DFT results

hybrid DFT (HSE06) gives N on O's site next to a vacancy of O in beta-Ga2O3 (space group C2/m) a total magnetization for charge state q = +3 of 0 μB, a total magnetization for charge state q = +2 of 1 μB, a total magnetization for charge state q = +1 of 0 μB and a total magnetization for charge state q = -1 of 0 μB.
DFT (r2SCAN) predicts that the (110) surface of CeFe2Al10 (space group Cmcm) (ending in half a plane of Al over Al and, on the other side, ending in half a plane of Al over 3 Al) has an average surface energy of 1.53 J/m² and a mean direction-averaged surface stress (tensile positive) of 1.2 N/m.
r2SCAN with HSE06 band edges predicts that a Li dopant on a Cd site in monoclinic Cu$_2$CdGeTe$_2$S$_2$ (space group C2, No. 5) (in the growth that favours it most) has a defect formation energy at the valence band maximum (q = 0) of 0.68 eV and a defect formation energy at the valence band maximum (q = -1) of 0.72 eV.
DFT (r2SCAN) gives the (110) surface of MgZnO2 (space group Pmc21) (ending in MgZnO2 over MgZnO2, from the bulk band edges) an electron affinity χ of 3.34 eV.
r2SCAN+rVV10 predicts that monoclinic ordered Sr$_3$BiAs$_{0.5}$P$_{0.5}$ (0 1 0) (space group P2$_1$/c, No. 14) (terminated by 2 Sr over Bi) has a surface energy of 0.65 J/m².
r2SCAN+rVV10 with HSE06 band edges predicts that a Sn dopant on an As site in orthorhombic Ba$_2$SrAs$_4$ (space group Fdd2, No. 43) (site 16b at 0.08 0 0.01, in the growth that favours it most) has a defect formation energy at the valence band maximum (q = +1) of 1.16 eV, a defect formation energy at the valence band maximum (q = 0) of 1.31 eV and a defect formation energy at the valence band maximum (q = -1) of 2.04 eV.
r2SCAN+rVV10 predicts that monoclinic In$_2$Se$_3$ (0 1 0) (space group Cc, No. 9) (terminated by In over Se) has an energy of occupied surface states above the valence band maximum of 0.10 eV and an average surface stress (f$_{xx}$ + f$_{yy}$)/2 (positive in tension) of 0.0 N/m.
hybrid DFT (HSE06) predicts that the (130) surface of LaSi2P6 (space group Cmc21) (ending in P (out of LaSiP2) over P, 3 P, LaSiP (out of LaSiP2) and LaSiP, from the bulk band edges) has an electron affinity χ of 3.81 eV.
DFT (r2SCAN) gives a dilute Cu solute in D03 Fe3Co (space group Fm-3m) (remark: it replaces Fe) a solution enthalpy at the solid solubility limit of 0.50 eV and a ΔV of 0.7 Å³ per solute atom.
DFT (r2SCAN) predicts that the (100) surface of BeCdGe2As4 (space group I-4) (ending in half a plane of As over As, from the bulk band edges) has an electron affinity χ of 4.28 eV.
DFT (r2SCAN) predicts that a Ti dopant on a Hf site next to an interstitial H atom in orthorhombic HfO$_2$ (space group Pca2$_1$, No. 29) has a binding energy E$_b$ (energy released on pairing) for (Ti$_{Hf}$–H$_{i}$)$^{2+}$ formed from Ti$_{Hf}^{+}$ + H$_{i}^{+}$ of 0.15 eV, a binding energy E$_b$ (energy released on pairing) for (Ti$_{Hf}$–H$_{i}$)$^{+}$ formed from Ti$_{Hf}^{0}$ + H$_{i}^{+}$ of 0.21 eV, a binding energy E$_b$ (energy released on pairing) for (Ti$_{Hf}$–H$_{i}$)$^{0}$ formed from Ti$_{Hf}^{-}$ + H$_{i}^{+}$ of 0.52 eV, a binding energy E$_b$ (energy released on pairing) for (Ti$_{Hf}$–H$_{i}$)$^{2-}$ formed from Ti$_{Hf}^{-}$ + H$_{i}^{-}$ of 0.01 eV and a binding energy E$_b$ (energy released on pairing) for (Ti$_{Hf}$–H$_{i}$)$^{3-}$ formed from Ti$_{Hf}^{2-}$ + H$_{i}^{-}$ of -0.04 eV.
r2SCAN+rVV10 with HSE06 band edges gives Sb on Te's site in InSiTe (space group R-3m) a (0/-) defect level above the top of the valence band of 0.03 eV and a (0/-) defect level below the bottom of the conduction band of 0.87 eV.
r2SCAN with HSE06 band edges gives Hf on Zn's site in zinc-blende ZnSe (space group F-43m) (in the growth that favours it most) (remark: further charges may be stable) a defect formation energy at the valence band maximum (q = +2) of -1.10 eV and a defect formation energy at the valence band maximum (q = +1) of 0.50 eV.
DFT (r2SCAN) predicts that rhombohedral LaIr$_3$Si$_7$ (0001) (space group R$\bar{3}$c, No. 167) (terminated by 3 Si over Ir$_3$Si, from the bulk band edges) has an electron affinity χ of 4.76 eV.
DD-RSH-CAM predicts that a vacant Se site in hexagonal La$_3$AgSiSe$_7$ (space group P6$_3$, No. 173) (site 6c at 0.11 0.59 0.72) (remark: further charges may be stable) has a (2+/0) defect level above the top of the valence band of 1.39 eV and a (2+/0) defect level below the bottom of the conduction band of 1.13 eV.
hybrid DFT (HSE06) gives orthorhombic AgPtGaO$_4$ (1 0 1) (space group Imma, No. 74) (terminated by Ga over Ag, from the bulk band edges) an ionization energy of 5.87 eV.